DFT results

Task: estimate the PET-MAD-S 1.6 (machine-learned potential) result for half-Heusler TiPtGe in F-43m (+1% biaxial strain in the (111) plane, other dimensions held).
Answer: strain-induced change in total energy 3.973 meV/atom and mean in-plane normal stress in the tension-positive convention 3.518 GPa

Task: estimate the DFT (PBE) result for SrTiO3 in Amm2 (+3% uniaxial strain along [001]).
Answer: strain-induced change in total energy 5.043 meV/atom and stress along the uniaxial loading direction (positive for tension) 4.335 GPa

Q: What does PET-OMat-S (machine-learned potential) give for C1 Hf2 Mo1 N2 in P3m1, trigonal (-1.5% (0001) biaxial strain, out-of-plane dimension fixed)?
A: The strain-induced change in total energy is 10.12 meV/atom and the mean in-plane normal stress in the tension-positive convention is -9.568 GPa.

Task: estimate the PET-OMAD-S+D3(BJ) (machine-learned potential) result for Bi1 K3 O3 in P2$_{1}$3, cubic (biaxial ε$_{∥}$ = -0.75%, (111) plane).
Answer: strain-induced change in total energy 0.245 meV/atom and mean in-plane normal stress in the tension-positive convention -0.277 GPa

Task: estimate the rVV10 result for Ge1 Sb2 Se1 Te3 in R3m, rhombohedral (biaxial ε$_{∥}$ = -1.5%, (0001) plane).
Answer: strain-induced change in total energy 3.172 meV/atom and mean in-plane normal stress in the tension-positive convention -1.096 GPa

Q: What does EAM (force field) give for Mo1 Ta1 W1 in Fmm2, orthorhombic (+3% strain along the [100] axis, no transverse cell relaxation)?
A: The strain-induced change in total energy is 16.63 meV/atom and the stress along the uniaxial loading direction (positive for tension) is 10.35 GPa.

Q: What does DFT (PBEsol) give for K3NbO8 in I-42m (+3.6% biaxial strain in the (100) plane, other dimensions held)?
A: The strain-induced change in total energy is 7.385 meV/atom and the mean in-plane normal stress in the tension-positive convention is 2.235 GPa.

Q: What does PET-MAD-S 1.6 (machine-learned potential) give for Li2 Na1 O2 Rb1 in Pmn2$_{1}$, orthorhombic (+1.2% strain applied along the [001] axis)?
A: The strain-induced change in total energy is 0.180 meV/atom and the stress along the uniaxial loading direction (positive for tension) is 0.297 GPa.

Q: What does PET-OMAD-S (machine-learned potential) give for TaHf4C2N3 in R-3m (+2.4% biaxial strain in the (0001) plane, other dimensions held)?
A: The strain-induced change in total energy is 23.78 meV/atom and the mean in-plane normal stress in the tension-positive convention is 13.16 GPa.

Task: estimate the PET-OMat-S (machine-learned potential) result for titanium(IV) oxide (TiO$_{2}$) in P6$_{2}$22, hexagonal (biaxial ε$_{∥}$ = -2%, (10$\bar{1}$0) plane).
Answer: strain-induced change in total energy 4.413 meV/atom and mean in-plane normal stress in the tension-positive convention -1.699 GPa

Task: estimate the MACE-MPA-0+D3(BJ) (machine-learned potential) result for cadmium(II) telluride (CdTe) (+1% strain along the [111] axis, no transverse cell relaxation).
Answer: strain-induced change in total energy 0.675 meV/atom and stress along the uniaxial loading direction (positive for tension) 0.603 GPa

Q: What does MACE-MPA-0 (machine-learned potential) give for Co6 Ga1 N2 Pd1 in P4/mmm, tetragonal (sheared by +3% between the [110] and [001] axes)?
A: The strain-induced change in total energy is 1.808 meV/atom and the shearing stress is 1.874 GPa.